First-principles data

Task: estimate the r²SCAN+D3(BJ) result for a 2D slab of SiH (space group P-3m1, No. 164) (1L nanosheet).
Answer: energy of cleavage 0.16 J m-2

Q: What does PET-MAD-S 1.6+D3(BJ) (machine-learned potential) give for a 2D slab of 1T-hafnium(IV) sulfide (thickness of 2 layers)?
A: The energy of cleavage is 0.35 J m-2.

Q: What does PET-OMAD-S+D3(BJ) (machine-learned potential) give for a 2D slab of BiSbSe₃ (space group R3m, No. 160) (thickness of 2 layers)?
A: The energy of cleavage is 0.68 J m-2.

Q: What does PBE+D3(BJ) give for a 2D slab of ordered W₀.₅Mo₀.₅S₂ (space group Pmmn, No. 59) (thickness of 3 layers)?
A: The energy of cleavage is 0.56 J m-2.